First-principles data

When a Zn atom (bonded to 4 O; 3.02 Å from the defect) at interstitial H (charge -1; as a hydroxyl; nearest metals Ga at 2.3 Å, Zn at 2.5 Å, Ga at 2.7 Å, Ga at 2.8 Å and Zn at 3.0 Å) in a-InGaZnO4 (low density, 4.75 g/cc) is calculated with HSE06 on r²SCAN geometries (remark: such values missed their lab check; a learned potential made the glass; it may ionize in a larger cell; metals trap two of the electrons, and in HSE06 such forms are almost never as stable as charge +1; includes a lasting rearrangement of the glass), the QCC C_Q for Zn-67 is -29.6 MHz.